{"formula": "ZnCdSSe", "sg": "P3m1, trigonal", "case": "fixed HgZnSSe cell", "xc": "PBEsol", "mean distance to the nearest neighbour [Å]": 2.450, "mean distance from the Cd site to its 4 nearest neighbours [Å]": 2.570}
{"formula": "Pt2CoMn", "sg": "Pmmm, orthorhombic", "case": "-3.6% axial strain along [100] at fixed cross-section", "xc": "PBEsol", "mean distance to the nearest neighbour [Å]": 2.603, "shortest distance from Co to its first shell of neighbours [Å]": 2.603, "longest distance from Co to its first shell of neighbours [Å]": 2.696}
{"formula": "SnSc2CdO6", "sg": "P-6m2, hexagonal", "case": "fixed CdIn2SnO6 cell", "xc": "r²SCAN", "mean distance to the nearest neighbour [Å]": 2.059, "mean distance from the Sc site to its 6 nearest neighbours [Å]": 2.265}
{"formula": "PtSnSe2S2", "case": "two-dimensional structure, in-plane ε_xx = ε_yy = +4.5%", "xc": "PBEsol", "mean distance to the nearest neighbour [Å]": 2.500, "height between the outermost atoms [Å]": 2.955, "shortest distance from Pt to its first shell of neighbours [Å]": 2.436, "longest distance from Pt to its first shell of neighbours [Å]": 2.525}
{"formula": "GaInPSb", "sg": "P3m1, trigonal", "case": "(0001) in-plane biaxial strain of +1%, no out-of-plane cell relaxation", "xc": "PBEsol", "mean distance to the nearest neighbour [Å]": 2.496, "shortest distance from Ga to its first shell of neighbours [Å]": 2.377, "longest distance from Ga to its first shell of neighbours [Å]": 2.636}
{"formula": "Ga4TeSeS2", "case": "two-dimensional structure, in-plane ε_xx = ε_yy = +4%", "xc": "r²SCAN", "mean distance to the nearest neighbour [Å]": 2.466, "height between the outermost atoms [Å]": 4.703, "shortest distance from Ga to its first shell of neighbours [Å]": 2.433, "longest distance from Ga to its first shell of neighbours [Å]": 2.659}
{"formula": "ordered Sn0.25Si0.75", "sg": "P3m1, trigonal", "case": "fixed GeSi3 cell", "xc": "PBE", "mean distance to the nearest neighbour [Å]": 2.346, "mean distance from the Sn site to its 4 nearest neighbours [Å]": 2.475}
{"formula": "Ge2CO6", "sg": "C2, monoclinic", "case": "[010], [100] shear strain component = +4.5%", "xc": "PBEsol", "mean distance to the nearest neighbour [Å]": 1.546, "shortest distance from O to its first shell of neighbours [Å]": 1.391, "longest distance from O to its first shell of neighbours [Å]": 1.741}
{"formula": "Al3InP2As2", "sg": "Pm, monoclinic", "case": "(001) in-plane biaxial strain of +2.4%, no out-of-plane cell relaxation", "xc": "PBE", "mean distance to the nearest neighbour [Å]": 2.483, "shortest distance from Al to its first shell of neighbours [Å]": 2.443, "longest distance from Al to its first shell of neighbours [Å]": 2.516}
{"formula": "Fe (iron)", "sg": "Fm-3m, cubic", "observed": "a = 3.59 Å (fcc, metastable fcc phase)", "xc": "PBEsol", "mean distance to the nearest neighbour [Å]": 2.410, "lattice constant a [Å]": 3.408, "mean distance from the Fe site to its 12 nearest neighbours [Å]": 2.410}
{"formula": "TiSSe", "sg": "P3m1, trigonal", "case": "fixed HfSSe cell", "xc": "PBE+D3(BJ)", "mean distance to the nearest neighbour [Å]": 2.508, "mean distance from the Ti site to its 6 nearest neighbours [Å]": 2.536}
{"formula": "SnSSe", "case": "two-dimensional structure", "xc": "PBEsol", "mean distance to the nearest neighbour [Å]": 2.661, "height between the outermost atoms [Å]": 3.311, "lattice constant a [Å]": 3.644, "mean distance from the Sn site to its 6 nearest neighbours [Å]": 2.678}
{"formula": "GaInSe3", "sg": "R32, rhombohedral", "case": "fixed InGaS3 cell", "xc": "PBEsol", "mean distance to the nearest neighbour [Å]": 2.469, "mean distance from the Se site to its 4 nearest neighbours [Å]": 2.545}
{"formula": "PdRh", "sg": "P4/mmm, tetragonal", "case": "-3.6% axial strain along [110] at fixed cross-section", "xc": "PBEsol", "mean distance to the nearest neighbour [Å]": 2.652, "shortest distance from Rh to its first shell of neighbours [Å]": 2.652, "longest distance from Rh to its first shell of neighbours [Å]": 2.701}
{"formula": "TiZrSr2O6", "sg": "I4/m, tetragonal", "case": "fixed Sr2HfZrO6 cell", "xc": "PBE", "mean distance to the nearest neighbour [Å]": 2.173, "mean distance from the Ti site to its 6 nearest neighbours [Å]": 2.023}
{"formula": "VSnS4", "case": "sheet", "xc": "PBEsol", "mean distance to the nearest neighbour [Å]": 2.395, "height between the outermost atoms [Å]": 2.865, "lattice constant a [Å]": 3.403, "lattice constant b [Å]": 6.223, "mean distance from the V site to its 6 nearest neighbours [Å]": 2.372}
{"formula": "WNbCO", "sg": "Pmma, orthorhombic", "case": "fixed NbWCN cell", "xc": "r²SCAN", "mean distance to the nearest neighbour [Å]": 2.098, "mean distance from the O site to its 6 nearest neighbours [Å]": 2.262}
{"formula": "ReTiS4", "sg": "P-6m2, hexagonal", "case": "fixed WReS4 cell", "xc": "PBE+D3(BJ)", "mean distance to the nearest neighbour [Å]": 2.391, "mean distance from the Ti site to its 6 nearest neighbours [Å]": 2.390}
{"formula": "SnGe2N4", "sg": "Imma, orthorhombic", "case": "(001) in-plane biaxial strain of +1.5%, no out-of-plane cell relaxation", "xc": "PBE", "mean distance to the nearest neighbour [Å]": 2.003, "shortest distance from Sn to its first shell of neighbours [Å]": 2.165, "longest distance from Sn to its first shell of neighbours [Å]": 2.171}
{"formula": "TiZrHf2O8", "sg": "I-42m, tetragonal", "case": "+2% axial strain along [110] at fixed cross-section", "xc": "r²SCAN", "mean distance to the nearest neighbour [Å]": 1.980, "shortest distance from Ti to its first shell of neighbours [Å]": 1.853, "longest distance from Ti to its first shell of neighbours [Å]": 1.875}
{"formula": "Nb4AsP3", "sg": "C2", "case": "+1.5% biaxial strain in the (001) plane, other dimensions held", "xc": "PBE", "mean distance to the nearest neighbour [Å]": 2.564, "shortest distance from Nb to its first shell of neighbours [Å]": 2.552, "longest distance from Nb to its first shell of neighbours [Å]": 2.625}
{"formula": "Sr3HfZr2O9", "sg": "P4/mmm", "case": "on the lattice of Sr3HfTi2O9", "xc": "PBE", "mean distance to the nearest neighbour [Å]": 2.169, "mean distance from the Zr site to its 6 nearest neighbours [Å]": 2.009}
{"formula": "GaSbSTe2", "case": "sheet", "xc": "LDA", "mean distance to the nearest neighbour [Å]": 2.716, "height between the outermost atoms [Å]": 6.574, "lattice constant a [Å]": 3.972, "mean distance from the Ga site to its 6 nearest neighbours [Å]": 2.804}
{"formula": "ZnSeO4", "sg": "P2/c", "case": "on the lattice of ZnWO4", "xc": "PBE", "mean distance to the nearest neighbour [Å]": 1.843, "mean distance from the Se site to its 6 nearest neighbours [Å]": 1.909}
{"formula": "LiBiO3 (lithium bismuthate)", "sg": "R-3, rhombohedral", "case": "fixed LiNbO3 cell", "xc": "PBE", "mean distance to the nearest neighbour [Å]": 2.023, "mean distance from the Bi site to its 3 nearest neighbours [Å]": 2.064}
{"formula": "IrRuSi4", "sg": "P4/mmm, tetragonal", "case": "fixed RuCoSi4 cell", "xc": "PBEsol", "mean distance to the nearest neighbour [Å]": 2.361, "mean distance from the Ir site to its 8 nearest neighbours [Å]": 2.383}
{"formula": "CdInYEr", "sg": "F-43m, cubic", "case": "fixed ErYHgCd cell", "xc": "PBEsol", "mean distance to the nearest neighbour [Å]": 3.185, "mean distance from the In site to its 8 nearest neighbours [Å]": 3.185}
{"formula": "NbMoS4", "sg": "P-3m1", "case": "+1.6% biaxial strain in the (0001) plane, other dimensions held", "xc": "r²SCAN+D3(BJ)", "mean distance to the nearest neighbour [Å]": 2.448, "shortest distance from S to its first shell of neighbours [Å]": 2.432, "longest distance from S to its first shell of neighbours [Å]": 2.466}
{"formula": "NiPtTi2Si4", "sg": "Pm, monoclinic", "case": "(001) in-plane biaxial strain of +1.6%, no out-of-plane cell relaxation", "xc": "PBE", "mean distance to the nearest neighbour [Å]": 2.433, "shortest distance from Si to its first shell of neighbours [Å]": 2.318, "longest distance from Si to its first shell of neighbours [Å]": 2.935}
{"formula": "NiCoMn2", "sg": "P4/mmm, tetragonal", "case": "[100], [001] shear strain component = +2.4%", "xc": "PBEsol", "mean distance to the nearest neighbour [Å]": 2.438, "shortest distance from Ni to its first shell of neighbours [Å]": 2.458, "longest distance from Ni to its first shell of neighbours [Å]": 2.498}
{"formula": "Mo5WN6", "sg": "C2/m, monoclinic", "case": "[100], [010] shear strain component = +3%", "xc": "PBE", "mean distance to the nearest neighbour [Å]": 2.152, "shortest distance from W to its first shell of neighbours [Å]": 2.145, "longest distance from W to its first shell of neighbours [Å]": 2.197}
{"formula": "ScGaN2", "sg": "P3m1", "case": "on the lattice of ScInN2", "xc": "PBE", "mean distance to the nearest neighbour [Å]": 2.098, "mean distance from the Ga site to its 4 nearest neighbours [Å]": 2.127}